Simulation summary

When tetragonal ordered ZrPdAgIn0.5Al0.5 (No. 115) is calculated with r2SCAN+SOC, the formation energy is -0.50 eV atom⁻¹.
We ran DFT-r2SCAN on monoclinic BaSr3Li3AgAs4 (No. 8) and found that its formation energy is -1.14 eV atom⁻¹.
We ran DFT-r2SCAN on tetragonal LaBiO2Cl2 (No. 99) and found that its formation energy is -2.48 eV atom⁻¹.
When rhombohedral intermetallic Mg3Nb2 (No. 166) is calculated with r2SCAN+SOC, the formation energy is 0.20 eV atom⁻¹.
When cubic intermetallic Y2CuPd (No. 225) is calculated with LDA+SOC (remark: doubtful: it includes the strain energy of another functional's geometry), the formation energy is -0.52 eV atom⁻¹.
We ran PBEsol+SOC on hexagonal hafnium gallium nitride (Hf2GaN) (No. 194) (remark: doubtful: it includes the strain energy of another functional's geometry) and found that its formation energy is -1.26 eV atom⁻¹.
When trigonal manganese palladium oxide (MnPd2O6) (No. 162) is calculated with MS2 (remark: doubtful: it includes the strain energy of another functional's geometry), the formation energy is -0.88 eV atom⁻¹.
When tetragonal intermetallic AgGaSn2 (No. 123) is calculated with optPBE-vdW, the formation energy is 0.06 eV atom⁻¹.
When orthorhombic ordered Cs0.5K0.5AuF4 (No. 44) is calculated with DFT (LDA) (remark: doubtful: it includes the strain energy of another functional's geometry), the formation energy is -1.91 eV atom⁻¹.
We ran DFT-r2SCAN on orthorhombic intermetallic PdNiAuIn (No. 47) and found that its formation energy is -0.26 eV atom⁻¹.
When orthorhombic MoSbAs (No. 36) is calculated with DFT-PBEsol, the formation energy is -0.05 eV atom⁻¹.
When rhombohedral lutetium copper oxide (LuCuO2) (No. 166) is calculated with DFT (LDA), the formation energy is -2.64 eV atom⁻¹.
We ran optB88-vdW on SrMgIn2Zn2 (P-3m1) and found that its formation energy is -0.27 eV atom⁻¹.
We ran r2SCAN+D3(BJ) on monoclinic As4SOSe4 (No. 8) and found that its formation energy is -0.24 eV atom⁻¹.
We ran DFT-r2SCAN on tetragonal intermetallic NbRh4Al5 (No. 123) and found that its formation energy is -1.01 eV atom⁻¹.
When Cs2CdZnF6 (Fm-3m) is calculated with AM05, the formation energy is -2.54 eV atom⁻¹.